Compound & Space group & Case & Theory & Remark & E$_{f}$ [eV] \\
\hline
Ge$_{11}$Si & P1 & neutral antisite Si on the Ge sublattice (SiGe) (site 2 of 6), in the germanium-rich limit, using a cell of 36 atoms & PET-OMat-S (machine-learned potential) & - & 0.00 \\
KFeCr2O8 & C2/m & neutral Cr interstitial, 36-atom cell, from the pure elements & r2SCAN+rVV10 & not the ground state; doubtful: it includes the strain energy of another functional's geometry & -1.69 \\
Zn$_{5}$CdS$_{5}$Se & Cm & neutral S self-interstitial (S$_{i}$), vs. pure elements, 36 atoms/cell & GGA-PBEsol & doubtful: it relaxed to a cell whose proportions differ from the given one's by over 8% & 1.69 \\
Fe$_{2}$SrBaO$_{6}$ & P4/mmm & neutral Ba vacancy defect (VBa), vs. pure elements, 40 atoms/cell & GGA-PBEsol & doubtful: two programs disagree under PBEsol & 8.24 \\
Zr7Te & Fm-3m & neutral Te-on-Zr antisite (next to 12 Zr), 32-atom cell, Zr-rich & GGA-PBEsol & - & 0.47 \\
HfAuAl & P-6m2 & neutral Au vacancy, 36-atom cell, from the pure elements & r2SCAN meta-GGA & - & 2.70 \\
MoNb$_{7}$ & P4/mmm & neutral Nb vacancy defect (VNb) (site 1 of 4), in the molybdenum-rich limit, using a cell of 32 atoms & PET-MAD-S 1.6 (machine-learned potential) & - & 2.66 \\
VPd9Zn2 & P4/mmm & neutral V-on-Zn antisite, 48-atom cell, from the pure elements & HSE06 hybrid DFT & doubtful: it includes the strain energy of another functional's geometry & 0.06 \\
BeHg6Te7 & R3 & neutral Te vacancy (site 2 of 3), 28-atom cell, from the pure elements & SevenNet-0 (machine-learned potential) & - & 1.64 \\
Zn3S2Se & Pm & neutral Zn vacancy (site 6 of 6), 24-atom cell, from the pure elements & PET-OMat-S (machine-learned potential) & - & 3.72 \\
zinc blende ZnPo & - & neutral Po vacancy defect (VPo), in the polonium-rich limit, using a cell of 32 atoms & PET-MAD-S 1.6 (machine-learned potential) & - & 3.45 \\
Pt$_{2}$Mg$_{5}$ & P$\bar{1}$ & neutral Mg vacancy defect (VMg) (next to 8 Mg and 4 Pt), in the platinum-rich limit, using a cell of 28 atoms & HSE06 hybrid DFT & doubtful: it includes the strain energy of another functional's geometry & 0.57 \\
Mo4Cr5 & I4/mmm & neutral Cr vacancy (8-fold site), 27-atom cell, Mo-rich & r2SCAN meta-GGA & - & 3.25 \\
ZnNbF6 & R-3 & neutral Nb vacancy, 32-atom cell, from the pure elements & r2SCAN meta-GGA & doubtful & 7.79 \\
ordered Zr$_{0.75}$Ti$_{0.25}$Te$_{2}$ & C2/m & neutral Te vacancy defect (VTe) (site 3 of 4), vs. pure elements, 24 atoms/cell & PET-MAD-S 1.6 (machine-learned potential) & doubtful: it includes the strain energy of another functional's geometry & 2.60 \\
Sc6AlSn & P4/mmm & neutral Sn vacancy, 32-atom cell, from the pure elements & r2SCAN+SOC & doubtful: it includes the strain energy of another functional's geometry & 4.24 \\
ZnCd$_{5}$STe$_{5}$ & Pmm2 & neutral S self-interstitial (S$_{i}$), vs. pure elements, 24 atoms/cell & r2SCAN meta-GGA & - & 0.91 \\
AlGaCu$_{2}$Te$_{4}$ & I$\bar{4}$2m & neutral Te vacancy defect (VTe), vs. pure elements, 32 atoms/cell & vdW-DF-cx & doubtful: it includes the strain energy of another functional's geometry & 2.75 \\
ordered PtSe$_{1.4}$Te$_{0.6}$ & P3m1 & neutral Pt vacancy defect (VPt) (site 1 of 5), vs. pure elements, 45 atoms/cell & HSE06+D3(BJ) & doubtful: it includes the strain energy of another functional's geometry & 2.93 \\
ThBaCs$_{2}$S$_{4}$ & P2/m & neutral antisite S on the Th sublattice (STh), vs. pure elements, 32 atoms/cell & r2SCAN meta-GGA & - & 9.36 \\
InNi$_{2}$PdSb & P3m1 & neutral In vacancy defect (VIn), vs. pure elements, 30 atoms/cell & AM05 & doubtful: it includes the strain energy of another functional's geometry & 3.25 \\
In$_{2}$Ag & Fm$\bar{3}$m & neutral interstitial N (N$_{i}$), in the indium-rich limit, using a cell of 24 atoms & GGA-PBEsol & doubtful & 2.44 \\
In$_{4}$Ag$_{2}$PdLa & R$\bar{3}$m & neutral Pd vacancy defect (VPd), vs. pure elements, 32 atoms/cell & MACE-MPA-0 (machine-learned potential) & - & 1.03 \\
ordered Ba$_{0.0625}$Sr$_{0.9375}$ & P4/mmm & neutral Sr vacancy defect (VSr) (site 1 of 7), in the strontium-rich limit, using a cell of 32 atoms & r2SCAN meta-GGA & - & 1.17 \\
HgZn4STe4 & Cm & neutral Zn interstitial, 30-atom cell, from the pure elements & PET-MAD-S 1.6 (machine-learned potential) & - & 1.43 \\
VTiCSi & Pmm2 & neutral vanadium vacancy defect (Va$_{V}$) (12-fold site), vs. pure elements, 32 atoms/cell & GGA-PBEsol & - & 2.66 \\
PdK$_{2}$F$_{4}$ & P4/mmm & neutral K vacancy defect (VK), vs. pure elements, 28 atoms/cell & SevenNet-l3i5 (machine-learned potential) & - & 3.69 \\
Mo$_{4}$W$_{3}$Ta$_{4}$ & C2/m & neutral W vacancy defect (VW) (next to 4 Mo, 2 Ta and 2 W), vs. pure elements, 44 atoms/cell & r2SCAN meta-GGA & - & 4.26 \\
glaserite-type Ru$_{2}$NaRb$_{3}$O$_{8}$ & - & neutral Ru vacancy defect (VRu), vs. pure elements, 42 atoms/cell & HSE06 hybrid DFT & doubtful: it includes the strain energy of another functional's geometry & 10.60 \\
SnIn$_{6}$Ca & P4/mmm & neutral In vacancy defect (VIn) (site 2 of 2), vs. pure elements, 32 atoms/cell & r2SCAN meta-GGA & doubtful & 0.51 \\
AlGa$_{7}$P$_{4}$As$_{4}$ & R3m & neutral As vacancy defect (VAs) (site 1 of 4), vs. pure elements, 48 atoms/cell & GGA-PBEsol & doubtful & 3.08 \\
NbHfCN & P3m1 & neutral Nb vacancy defect (VNb) (next to 3 C and 3 N), vs. pure elements, 32 atoms/cell & GGA-PBEsol & - & 4.79 \\